How well do first-principles methods describe Cr3Rh (Pm-3n)?

### Debye temperature
| source | value | notes |
|---|---|---|
| DFT (r2SCAN) | 443 K | calculated |
| expt. | 460 K | β A15 |

### Band gap
| source | value | notes |
|---|---|---|
| DFT (r2SCAN) | 0.00 eV | calculated |
| expt. | 0 eV | A15, a metal, no gap |